Computed values

With r2SCAN ΔSCF, we obtain for Cl on O's site next to a vacancy of Zr in monoclinic ZrO2 (P21/c) (charge -3, on the O site with 3 Zr at 2.05 to 2.16 Å, atom: Cl with 2 Zr at 2.50 to 2.59 Å and 9 O at 2.74 to 3.15 Å, part of the defect) (remark: such values missed their lab check, which had only other elements) a Cl 2p binding energy minus that of chlorine substituting for oxygen in charge state +1 of -1.72 eV, a Cl 2p initial-state CLS vs. Cl_O (q = +1) of -1.68 eV and a final-state contribution to the Cl 2p core-level shift relative to Cl on the O site in charge state +1 of -0.04 eV. Calculations on a single Mo atom on free-standing graphene with a three-atom vacancy with r2SCAN+rVV10 (remark: not checked against measurements; may not be converged; leaving the opening costs more) yield a ΔE‡ for passage through the sheet, relative to the landing site of 0.27 eV. With r2SCAN + one-dimensional multiphonon theory with HSE06 coupling, we obtain for an interstitial N atom (Nᵢ) in m-HfO₂ (net spin 1 μB at charge 0 and 0 μB at charge -1) (remark: such values missed their lab check badly, and real capture can be far faster) a direct non-radiative multiphonon capture cross-section for electrons at 300 K, defect initially in charge state 0 of 1.3e-17 cm². Calculations on interstitially incorporated Ru in amorphous Hf₂Si₂O₅N₂ (charge +1, mean over cells) with r2SCAN meta-GGA (remark: not checked against measurements; a learned potential made the glass; an electronic state is unsure; a lower path may be missing) yield an E_m (10 Å, from lowest-energy site) of 2.60 eV. Calculations on gaseous Ti(OEt) (name: ethoxotitanium) with ωB97M-V//ωB97X-D3(BJ) (remark: the doublet is spin-contaminated, so the true gap may differ much; a ground state's spin is unsure) yield a ΔE_el(quartet → doublet) of -0.07 eV. With r2SCAN meta-GGA, we obtain for a Si dangling bond (backed by three Si) near the interface of SiO2 on Si0.75Ge0.25(001) strained to Si (0.8 Å into the Si0.75Ge0.25 from interface 2, total charge 0, reaction: Si• + H2O → Si-OH + H) (remark: one path at one site in one model; the bonds that change differ from those named; the released atom ends up bonded, not free; the reactants have a lower arrangement; not checked against measurements) an initial-state energy relative to the isolated neutral dangling bond and gas-phase H₂O of -0.09 eV. Calculations on F⁻ formation from gaseous SiF(NH₂)₂ by electron-induced ion-pair dissociation, leaving Si(NH₂)₂⁺ with ωB97M-V//ωB97X-D3(BJ) (remark: not checked against measurements) yield a 0 K thermochemical threshold energy of 9.34 eV. With PBE0-D3(BJ)//ωB97X-D3(BJ), we obtain for the reaction TeO₂F(g) → TeO₂(g) + F(g) (remark: not checked against measurements) a dissociation energy at 0 K of 2.56 eV.